According to r2SCAN meta-GGA, a lithium atom occupying a niobium lattice site (LiNb) in niobium nitride (P6̄m2) has a Bader charge of Li of 0.87 e, a magnetic moment of Li of 0.02 μB, a relaxation volume of -3.1 Å³, a shortest Li-N distance of 2.30 Å and a shortest Li-Nb distance of 2.79 Å. According to r2SCAN meta-GGA, a lithium–beryllium defect pair (Liᵢ–Be_Ga) in monoclinic gallium oxide (charge 0, on the Ga site with 4 O at 1.84 to 1.87 Å, atom: Li with 4 O at 1.79 to 1.94 Å, 1 Ga at 2.26 Å and 1 Be at 2.27 Å, part of the defect) has a Bader charge of Li (ground state) of 0.83 e. At the r2SCAN meta-GGA level, Li on Ir's site in amorphous Ir45Ta55 (mean over sites) (remark: a learned potential made the glass) shows a Bader charge of Li of 0.82 e, a Bader volume of Li of 2.8 Å³, a magnetic moment of Li of 0 μB and a distance from Li to its nearest atom of 2.51 Å. At the r2SCAN meta-GGA level, Li on Ga's site next to P on N's site in wurtzite GaN (P63mc) (charge -2, atom: Li with 3 N at 2.00 Å and 1 P at 2.23 Å, part of the defect) shows a Bader charge of Li (ground state) of 0.82 e. According to r2SCAN meta-GGA, a lithium atom occupying a silicon lattice site (LiSi) in ruthenium monosilicide (Pm3̄m) has a Bader charge of Li of 0.84 e, a magnetic moment of Li of 0 μB, a relaxation volume of -3.0 Å³, a shortest Li-Ru distance of 2.59 Å and a shortest Li-Si distance of 2.84 Å.